DFT results

crystal  symmetry  case  method  remark  result  experiment
orthorhombic YGeBi  No. 63  neutral Bi monovacancy (V_Bi), cell size N_atoms = 30  HSE06  doubtful  D(E) averaged from about 0.4 eV below to about 0.4 eV above E_F 0.289 states/eV per atom  -
orthorhombic Ti3MoSi4  No. 36  -  MACE-MPA-0 (machine-learned potential)  -  bulk modulus B_0 150 GPa  -
MgLa2RhO6  P21/c  (010) surface, 5.6 Å film  PBEsol+DMFT  -  largest persistent d-electron local moment in the paramagnet 0.736 μB; max. instantaneous d moment 1.384 μB  -
ScInAl  P-6m2  (11-20) surface, 7.0 Å film  N12  -  surface energy 1.18 J m⁻²  -
tetragonal ScTi2Ru3  No. 123  (1 0 1) face, film 11.7 angstroms in thickness  r²SCAN  -  surface energy 2.69 J m⁻²  -
MoOCl4  I4  P substituting for O, 1 in 4  HSE06+D3(BJ)  doubtful  computed largest spacing between adjacent energy levels near the Fermi level 0.717 eV  -
rhombohedral Li2PdTeO6  No. 146  neutral native Te interstitial (Te_i), 40-atom cell, μ_i = μ_i(pure element)  LDA  doubtful: it includes the strain energy of another functional's geometry  formation energy 1.24 eV  -
La3Mn2Sb3O14  R-3m  -  HSE06  -  maximum site-projected spin moment 4.587 μB  -
rhombohedral SrAuAg2  No. 160  (11-20) face, film 9.3 angstroms in thickness  HSE06  -  computed energy gap 0.00 eV  -
monoclinic Y6AuAg5  No. 10  Zn at the Au position (Zn_Au), 1 out of 4  HSE06  -  D(E) averaged from about 0.4 eV below to about 0.4 eV above E_F 0.542 states/eV per atom  -
triclinic Ga7AlSiAs7  No. 1  pair in the far arrangement  HSE06  -  computed largest spacing between adjacent energy levels near the Fermi level 1.472 eV; computed energy separation between the highest filled and lowest empty states 0.000 eV  -
InSb2Se  -  neutral In monovacancy (V_In) in a sheet, 36-atom cell, μ_i = μ_i(pure element)  BLYP  doubtful: it includes the strain energy of another functional's geometry  formation energy 1.24 eV  -
trigonal SrBi2O6  No. 162  vanadium at the Bi position, 1 out of 6  r²SCAN  -  computed largest spacing between adjacent energy levels near the Fermi level 1.721 eV; computed energy separation between the highest filled and lowest empty states 1.721 eV  undoped SrBi2O6 (P-31m): optical gap = 1.93 eV (diffuse reflectance)
orthorhombic CdHg4SSe4  No. 44  (0 1 0) face, film 8.6 angstroms in thickness  HSE06  -  ionization energy 5.93 eV  -
tetragonal NiIn3  No. 136  (1 0 0) face, film 16.9 angstroms in thickness  GAM  doubtful: it includes the strain energy of another functional's geometry  surface energy 0.54 J m⁻²  -
monoclinic Mg5Rh6Cu  No. 12  Pd at the Rh position (Pd_Rh) (next to 2 Cu, 6 Mg and 6 Rh), 1 out of 12  PBEsol  -  substitution energy -0.77 eV  -
monoclinic ordered Sc0.875Al0.125N  No. 10  C at the N position (C_N) (site 3 of 4), 1 out of 16  MACE-MPA-0 (machine-learned potential)  -  substitution energy 3.41 eV  -
rhombohedral Cd4Zn3S4Se3  No. 160  neutral native Zn interstitial (Zn_i), 42-atom cell, μ_i = μ_i(pure element)  optB88-vdW  doubtful: it includes the strain energy of another functional's geometry  formation energy 2.22 eV  -
Zr3Te  P4/mmm  (110) surface, 7.8 Å film  r2SCAN+D3(BJ)-ATM  -  D(E) averaged from about 0.2 eV below to about 0.2 eV above E_F 1.108 states/eV per atom  -
tetragonal Ta6AuSb  No. 115  -  TASK  -  computed energy gap 0.00 eV  -
monoclinic Ba3SrCu2Si4O14  No. 8  -  HSE06  -  polycrystalline transverse sound velocity 3.148 km/s; θ_D from elastic constants 424.7 K  -
cubic AlSb  No. 216  Cr at the Al position (Cr_Al), 1 out of 16  r2SCAN+rVV10  doubtful  substitution energy 1.77 eV  -
monoclinic Be2HgZn3Te6  No. 8  neutral Te monovacancy (V_Te) (site 1 of 6), 36-atom cell, μ_i = μ_i(pure element)  r²SCAN  -  formation energy 3.42 eV  -
β-Al2TiO5  Cmcm  Ni substituting for Al, 1 in 12  HSE06  -  computed largest spacing between adjacent energy levels near the Fermi level 2.647 eV; computed energy separation between the highest filled and lowest empty states 2.647 eV; net μ_spin per cell 3 μB; maximum site-projected spin moment 2.137 μB  -
monoclinic YGaAl2N4  No. 6  neutral N monovacancy (V_N) (next to 1 Al, 2 Ga and 1 Y), cell size N_atoms = 32  DD-r2SCANH  -  computed energy separation between the highest filled and lowest empty states 1.388 eV; net μ_spin per cell 1 μB; maximum site-projected spin moment 0.067 μB  -
tetragonal Mg3La4Y  No. 123  Sr at the La position (Sr_La) (13-fold site), 1 out of 16  r²SCAN  -  D(E) averaged from about 0.4 eV below to about 0.4 eV above E_F 1.154 states/eV per atom  -
orthorhombic AgCo2NiF8  No. 65  -  PBEsol  not the ground state  bulk modulus B_0 106 GPa  -
Pb3Hf2SnO9  P3m1  Sb substituting for Pb (site 3 of 3), 1 in 9  PET-OMat-S (machine-learned potential)  -  substitution energy 0.75 eV  -
tetragonal Zr2RuGa8  No. 123  neutral Ru monovacancy (V_Ru), cell size N_atoms = 44  r²SCAN  -  D(E) averaged from about 0.4 eV below to about 0.4 eV above E_F 0.362 states/eV per atom  -
hexagonal ScCo6Ge4Si2  No. 191  -  PBEsol  -  average volume per atom 12.3 A^3/atom  -
monoclinic LiCrBr4  No. 10  two-dimensional structure, thickness 1 layer  vdW-DF-C09  -  EA 5.25 eV  -
tetragonal MgLa2Ge2  No. 127  neutral native La interstitial (La_i), 30-atom cell, μ_i = μ_i(pure element)  MACE-MPA-0 (machine-learned potential)  -  formation energy 2.61 eV  -